Computed values

## non-crystalline RuO2 skin on Ru(0001) carrying 3.8 OH groups per nm² (native oxide of ruthenium, modelled), reaction O-H* + Ru(tmm)(CO)3 → O-Ru(CO)3(tmm·H)* (Ru(tmm)(CO)3 = tricarbonyl(trimethylenemethane)ruthenium) at a full inhibitor layer of bis(dimethylamino)dimethylsilane (bound by SiMe2(NMe2)2 + H* → SiC4H12N* + C2H7N; 1.9 per nm²), surface cell area 1.57 nm², p = 10 Pa
transition-state theory on optB88-vdW//r2SCAN+rVV10 results
remark: not checked against measurements; from a constrained structure, not a true saddle; its electronic state is in doubt; one patch of a glass that a learned potential made; other bonds change too; the true top may be higher; with estimated vibrations
log10 of the reverse rate constant in s⁻¹ (250 °C): 9.9

## bare C54-TiSi2(001), reaction HfCl4 → HfCl3* + Cl* at a full inhibitor layer of ethanol (bound by EtOH → C2H5O* + H*; 5.1 per nm²), less one molecule per cell,, 1.57 nm² cell, gas at 10 Pa
transition-state theory on optB88-vdW//r2SCAN+rVV10 results
remark: not checked against measurements; from a constrained structure, not a true saddle; the inhibitors move aside, over an unknown barrier; the slab has a lower form; with estimated vibrations
log10 of the reverse rate constant in s⁻¹ (250 °C): 11.6
log10 of the forward rate per site in s⁻¹, ignoring the reverse reaction (250 °C): 4.1

## clean Mo(110), reaction MoCl5 → MoCl4* + Cl* at a full inhibitor layer of benzenethiol (bound by PhSH → C6H5* + S* + ½ H2; 2.0 per nm²), less one molecule per cell,, surface cell area 1.54 nm², p = 10 Pa
transition-state theory on rev-vdW-DF2//r2SCAN+rVV10 results
remark: not checked against measurements; from a constrained structure, not a true saddle; other bonds change too; with estimated vibrations
log10 of the reverse rate constant in s⁻¹ (400 °C): 9.9

## a-Si3N4 with 4.3 NH2/nm² and 4.3 NH/nm², reaction BuNH2 → C4H11N* (in which the surface's N-Si bond parts; BuNH2 = butylamine), surface cell area 1.16 nm², p = 10 Pa
transition-state theory on ωB97M-V//r2SCAN+rVV10 results
remark: r2SCAN+rVV10 missed its lab check on sticking probabilities; its edge-sharing tetrahedra may be unusually reactive; one patch of a glass that a learned potential made; other bonds change too; the slab has a lower form
log10 of the reverse rate constant in s⁻¹ (250 °C): -1.0

## clean W(110), reaction Mo(MeCp)(CO)2(NO) → O* + C8H7MoNO2* (Mo(MeCp)(CO)2(NO) = dicarbonyl(methylcyclopentadienyl)(nitrosyl)molybdenum) at a full inhibitor layer of bis(dimethylamino)dimethylsilane (bound by SiMe2(NMe2)2 → SiC4H12N* + C2H6N*; 1.3 per nm²), surface cell area 1.48 nm², p = 10 Pa
transition-state theory on rev-vdW-DF2//r2SCAN+rVV10 results
remark: not checked against measurements; a spectator ligand has slipped on or left its metal; an unconfirmed saddle; the inhibitors move aside, over an unknown barrier; with estimated vibrations
log10 of the reverse rate constant in s⁻¹ (250 °C): -15.3

## Si(100)-(2×1), with one H on each dimer atom, carrying the product of Si-H* + RuCpEt(CO)2 → Si-RuEt(CO)2* + CpH, reaction RuEt(CO)2* + H2 → RuH(CO)2* + C2H6 (with further changes of bonds), surface cell area 1.18 nm², p = 10 Pa
transition-state theory on r2SCAN+rVV10 results
remark: not checked against measurements; a lower path may exist; other bonds change too
log10 of the reverse rate constant in s⁻¹ (250 °C): 4.5

## bare TiN(100) surface, reaction RuO4 → RuO3* + O* at a full inhibitor layer of trimethoxy(propyl)silane (bound by Si(nPr)(OMe)3 → SiC5H13O2* + CH3O*; 1.7 per nm²), less one molecule per cell,, surface cell area 1.78 nm², p = 10 Pa
transition-state theory on rev-vdW-DF2//r2SCAN+rVV10 results
remark: not checked against measurements; from a constrained structure, not a true saddle; other bonds change too; with estimated vibrations
log10 of the reverse rate constant in s⁻¹ (250 °C): 4.8

## AlN(0001) with 0.75 ML NH2 + 0.25 ML NH3 on the surface Al atoms, reaction N-H* + MoF6 → N-MoF5* + HF, surface cell area 1.00 nm², p = 10 Pa
transition-state theory on rev-vdW-DF2//r2SCAN+rVV10 results
remark: this method missed its lab check on sticking probabilities; a lower path may exist; a proton moves first, over the path's highest saddle; other bonds change too; the polar slab has an unscreened field
log10 of the reverse rate constant in s⁻¹ (250 °C): 4.6
log10 of the reaction probability per collision (250 °C): -7.5

## amorphous Al2O3 surface bearing 7.2 OH groups per nm², reaction O-H* + Si3H8 → O-SiH(SiH3)2* + H2, surface cell area 1.11 nm², p = 10 Pa
transition-state theory on rev-vdW-DF2//r2SCAN+rVV10 results
remark: this method missed its lab check on sticking probabilities; a higher saddle may lie on the way; one patch of a glass that a learned potential made; other bonds change too; the slab has a lower form
log10 of the reverse rate constant in s⁻¹ (250 °C): 1.3
log10 of the reaction probability per collision (250 °C): -8.1

## clean Ru(0001), reaction Hf(NO3)4 → HfN4O12* (with its ring open) at a full inhibitor layer of acetic acid (bound by AcOH → C2H3O2* + ½ H2; 7.6 per nm²), surface cell area 1.57 nm², p = 10 Pa
transition-state theory on r2SCAN+rVV10 results
remark: not checked against measurements; a product has no bond to the surface, and might desorb; an inhibitor lifts off the surface, over an unknown barrier; includes a rearrangement of the surface; the inhibitors move aside, over an unknown barrier; with estimated vibrations
log10 of the reverse rate constant in s⁻¹ (250 °C): -5.4

## bare Cu(111), reaction HfCl4 → HfCl3* + Cl* at a full inhibitor layer of hexanethiol (bound by HexSH → C6H13S* + ½ H2; 6.1 per nm²), 1.48 nm² cell, gas at 10 Pa
transition-state theory on rev-vdW-DF2//r2SCAN+rVV10 results
remark: not checked against measurements; a product has no bond to the surface, and might desorb; an inhibitor lifts off the surface, over an unknown barrier; from a constrained structure, not a true saddle; includes a rearrangement of the surface; the inhibitors move aside, over an unknown barrier; the top may be a constrained point on the way into the layer; with estimated vibrations
log10 of the reverse rate constant in s⁻¹ (250 °C): 0.9

## amorphous Ta2O5 surface bearing 4.7 OH groups per nm², reaction [C2H5O]* + MoCl5 → Cl* + [C2H5O]MoCl4 at a full inhibitor layer of ethanol (bound by EtOH + OH* → C2H5O* + H2O; 4.7 per nm²), less one molecule per cell,, surface cell area 1.27 nm², p = 10 Pa
transition-state theory on r2SCAN+rVV10 results
remark: not checked against measurements; from a constrained structure, not a true saddle; in the adsorbed product the ligand only bridges to the surface; one patch of a glass that a learned potential made; the slab has a lower form; the top may be a constrained point on the way into the layer; with estimated vibrations
log10 of the reverse rate constant in s⁻¹ (400 °C): 5.3

## amorphous SiO2 surface bearing 4.1 OH groups per nm², reaction O-H* + MoCp2H2 → O-MoH(C5H5)2* + H2 (MoCp2H2 = bis(cyclopentadienyl)dihydridomolybdenum), surface cell area 1.45 nm², p = 10 Pa
transition-state theory on HSE06-D3(BJ)//r2SCAN+rVV10 results
remark: r2SCAN+rVV10 missed its lab check on sticking probabilities; a higher saddle may lie on the way; one patch of a glass that a learned potential made; the reference surface relaxed to a lower form; the slab has a lower form; the surface rearranged as it relaxed
log10 of the reverse rate constant in s⁻¹ (250 °C): -0.2
log10 of the reaction probability per collision (250 °C): -7.3

## amorphous HfO2 surface bearing 6.7 OH groups per nm², reaction O-H* + Ti(NMe2)4 → O-Ti(NMe2)3* + HNMe2 (Ti(NMe2)4 = tetrakis(dimethylamido)titanium), surface cell area 1.19 nm², p = 10 Pa
transition-state theory on rev-vdW-DF2//r2SCAN+rVV10 results
remark: this method missed its lab check on sticking probabilities; one patch of a glass that a learned potential made; other bonds change too
log10 of the reverse rate constant in s⁻¹ (250 °C): 8.1
log10 of the reaction probability per collision (250 °C): 0.0

## hydroxylated m-ZrO2(-111) with 4.5 bridging OH/nm², reaction [C4H10O3P]H* + MoO2Cl2 → [C4H10O3P]MoO2Cl* + HCl at a full inhibitor layer of butylphosphonic acid (bound by BuPO3H2 + OH* → PC4H10O3* + H2O; 4.5 per nm²), surface cell area 1.33 nm², p = 10 Pa
transition-state theory on r2SCAN+rVV10 results
remark: not checked against measurements; a chelated product may be lower; an unconfirmed saddle; the reference layer relaxed to a lower form; with estimated vibrations
log10 of the reverse rate constant in s⁻¹ (400 °C): 8.7

## amorphous InGaZnO4 surface bearing 6.9 OH groups per nm², reaction O-H* + Ru(EtCp)2 → O-Ru(EtCp)* + EtCpH (Ru(EtCp)2 = bis(ethylcyclopentadienyl)ruthenium), surface cell area 1.16 nm², p = 10 Pa
transition-state theory on optB88-vdW//r2SCAN+rVV10 results
remark: r2SCAN+rVV10 missed its lab check on sticking probabilities; one patch of a glass that a learned potential made; the slab has a lower form
log10 of the reverse rate constant in s⁻¹ (250 °C): 7.4
log10 of the reaction probability per collision (250 °C): -13.1